Calculations on triclinic Hf4 S3 Zr2 in P-1 with AM05 (remark: doubtful: it includes the strain energy of another functional's geometry) yield an energy of mixing from Zr2S and Hf2S in the P-3m1 structure of 2.500 meV/atom.